MoH2Cl2 + BH3 → MoH3Cl + BH2Cl TS (ligand exchange, gas phase), via the spin-triplet route by ωB97X-D3(BJ) → length of the breaking Mo–Cl bond 2.32 angstrom, Mo-Cl Mayer bond order (breaking bond) 0.90, length of the breaking B–H bond 1.24 angstrom, B-H Mayer bond order (breaking bond) 0.71, distance between the Mo and H atoms of the bond being made 1.89 angstrom, MBO of the forming Mo–H bond 0.24